Computed values

Within PW91, Na2Re2AsP (P4mm) is found to have an enthalpy of formation of -0.2 eV/atom.